{"compound": "polar orthorhombic (Pca21) Hf₀.₅Zr₀.₅O₂ with Ca on 3.12% of the cation sites and compensating vacancies on 1.56% of the O sites", "system": "(111) film at 0% biaxial strain, one quasi-random Zr16Hf15CaO63 cell", "method": "HSE06 on r²SCAN+rVV10 geometries", "remark": "not checked against measurements", "calculated band gap (counting any defect levels) [eV]": 5.1}
{"compound": "antipolar Pbca HfO₂ co-doped with 3.12% La and 3.12% Sc on the cation sublattice and charge-compensated by 1.56% vacancies on the O sublattice", "system": "stress-free, one quasi-random Hf30LaScO63 cell", "method": "DFT (PBEsol)", "remark": "not checked against measurements", "calculated band gap (counting any defect levels) [eV]": 3.7}
{"compound": "cubic zinc-blende GaN with 29.2% of the cations substituted by Sc", "system": "stress-free, one quasi-random Ga34Sc14N48 cell", "method": "HSE06 on r²SCAN+rVV10 geometries", "remark": "this method missed its lab check", "calculated band gap (counting any defect levels) [eV]": 3.6}
{"compound": "RP Sr₃Ti₂O₇", "system": "(001) film at +1% biaxial strain, space group I4/mmm", "method": "DD-PBE0 on r²SCAN+rVV10 geometries", "remark": "not checked against measurements", "calculated band gap [eV]": 3.5}
{"compound": "rutile TiO₂–GeO₂ with (001) superlattice ordering", "system": "3 and 1 cation planes in turn, stress-free, space group Amm2", "method": "DFT-LDA", "remark": "not checked against measurements", "calculated band gap [eV]": 1.6}
{"compound": "Ge-substituted Pbca Hf₀.₅Zr₀.₅O₂ (antipolar orthorhombic), Ge/(all cations) = 3.12%", "system": "stress-free, one quasi-random Zr16Hf15GeO64 cell", "method": "r²SCAN+rVV10", "remark": "not checked against measurements", "calculated band gap (counting any defect levels) [eV]": 4.0}
{"compound": "wurtzite AlN alloyed with Mg and Ta at 33.3% and 16.7% of the cation sites, respectively", "system": "stress-free, one quasi-random Al24Mg16Ta8N48 cell, lowest unconstrained path found for polarization reversal in 48 formula units", "method": "HSE06 on r²SCAN+rVV10 geometries", "remark": "the saddle is unconfirmed", "calculated band gap (at the transition state) [eV]": 2.6}
{"compound": "monoclinic ZrO₂ (P21/c) alloyed with Zn and W at 3.12% and 3.12% of the metal sites, respectively", "system": "stress-free, one quasi-random Zr30ZnWO64 cell", "method": "hybrid DFT (HSE06)", "remark": "not checked against measurements", "calculated band gap (counting any defect levels) [eV]": 3.9}
{"compound": "polar orthorhombic (Pca21) ZrO2 with Bi on 6.25% of the cation sites and compensating vacancies on 1.56% of the O sites", "system": "stress-free, one quasi-random Zr30Bi2O63 cell, uniform polarization reversal with the polar and spacer layers swapping roles", "method": "HSE06 on r²SCAN+rVV10 geometries", "calculated band gap (at the transition state) [eV]": 4.0}
{"compound": "non-polar orthorhombic (Pbcn) HfO2 with W on 12.5% of the cation sites and compensating vacancies on 6.25% of the cation sites", "system": "stress-free, one quasi-random Hf26W4O64 cell", "method": "HSE06 on r²SCAN+rVV10 geometries", "remark": "not checked against measurements", "calculated band gap (counting any defect levels) [eV]": 4.5}
{"compound": "polar orthorhombic (Pca21) Hf0.5Zr0.5O2 with Gd on 6.25% of the cation sites and compensating vacancies on 1.56% of the O sites", "system": "clamped to the polar phase's (001) plane at +1% biaxial strain, in its own lowest orientation, one quasi-random Hf15Zr15Gd2O63 cell", "method": "HSE06 on r²SCAN+rVV10 geometries", "remark": "not checked against measurements; 4f levels left out", "calculated band gap (counting any defect levels) [eV]": 4.9}
{"compound": "ZnO", "experiment": "band gap 3.37 eV (wurtzite, bulk)", "method": "rev-vdW-DF2", "remark": "has imaginary modes; on a k-mesh that can miss the band edges", "calculated band gap [eV]": 0.8}
{"compound": "Be-doped rock-salt MgO (2 Be replacing Mg in 16 formula units)", "system": "one quasi-random cell, (111) film at 0% biaxial strain, space group Cm", "method": "DFT (PBEsol)", "remark": "not checked against measurements", "calculated band gap [eV]": 4.5}
{"compound": "hexagonal wurtzite GaN with 8.33% anion-site As doping", "system": "stress-free, Ga48N44As4 cell, lowest unconstrained path found for polarization reversal in 48 formula units", "method": "HSE06 on r²SCAN+rVV10 geometries", "calculated band gap (at the transition state) [eV]": 2.4}
{"compound": "charge-compensated La-doped tetragonal Hf₀.₅Zr₀.₅O₂ (P42/nmc) with La on 6.25% of cation sites and vacancies on 1.56% of O sites", "system": "stress-free, one quasi-random Hf15Zr15La2O63 cell", "method": "DFT (PBEsol)", "remark": "not checked against measurements; the tetragonal cell is distorted, and is tetragonal only on average", "calculated band gap (counting any defect levels) [eV]": 3.8}
{"compound": "tetragonal (P42/nmc) ZrO2 with Y on 12.5% of the cation sites and compensating vacancies on 3.12% of the O sites", "system": "stress-free, one quasi-random Zr28Y4O62 cell", "method": "HSE06 on r²SCAN+rVV10 geometries", "remark": "not checked against measurements", "calculated band gap (counting any defect levels) [eV]": 5.6}
{"compound": "bulk P4mm PbZr₀.₅Ti₀.₅O₃", "system": "ordered alloy, stress-free", "method": "HSE06 on r²SCAN+rVV10 geometries", "remark": "not checked against measurements", "calculated band gap [eV]": 3.5}
{"compound": "wurtzite AlN alloyed with Mg and Si at 16.7% and 16.7% of the cation sites, respectively", "system": "stress-free, one quasi-random Al32Mg8Si8N48 cell, lowest unconstrained path found for polarization reversal in 48 formula units", "method": "HSE06 on r²SCAN+rVV10 geometries", "calculated band gap (at the transition state) [eV]": 4.3}
{"compound": "tetragonal (P42/nmc) Hf0.5Zr0.5O2 with Sc on 12.5% of the cation sites and compensating vacancies on 3.12% of the O sites", "system": "stress-free, one quasi-random Hf14Zr14Sc4O62 cell", "method": "DFT (r2SCAN)", "remark": "not checked against measurements; the tetragonal cell has distorted in this method", "calculated band gap (counting any defect levels) [eV]": 4.5}
{"compound": "Ge-substituted Pbca ZrO₂ (antipolar orthorhombic), Ge/(all cations) = 12.5%", "system": "stress-free, one quasi-random Zr28Ge4O64 cell", "method": "DFT (r2SCAN)", "remark": "not checked against measurements", "calculated band gap (counting any defect levels) [eV]": 3.9}
{"compound": "vacancy-compensated Pbcn-HfO₂ containing 12.5 at.% Y and 6.25 at.% Ge on a cation basis with 3.12% of its O sites empty", "system": "stress-free, one quasi-random Hf26Y4Ge2O62 cell", "method": "DFT (r2SCAN)", "remark": "not checked against measurements", "calculated band gap (counting any defect levels) [eV]": 4.1}
{"compound": "polar orthorhombic (Pca21) Hf0.5Zr0.5O2 with Ba on 3.12% of the cation sites and compensating vacancies on 1.56% of the O sites", "system": "stress-free, one quasi-random Zr16Hf15BaO63 cell", "method": "hybrid DFT (HSE06)", "remark": "not checked against measurements", "calculated band gap (counting any defect levels) [eV]": 5.4}
{"compound": "zinc blende AlN with Sc on 29.2% of the cation sites", "system": "stress-free, one quasi-random Al34Sc14N48 cell", "method": "HSE06 on r²SCAN+rVV10 geometries", "remark": "this method missed its lab check", "calculated band gap (counting any defect levels) [eV]": 4.1}
{"compound": "polar orthorhombic (Pca21) ZrO₂ with Ni on 9.38% of the cation sites and compensating vacancies on 4.69% of the O sites", "system": "stress-free, one quasi-random Zr29Ni3O61 cell", "method": "HSE06 on r²SCAN+rVV10 geometries", "remark": "not checked against measurements", "calculated band gap (counting any defect levels) [eV]": 4.5}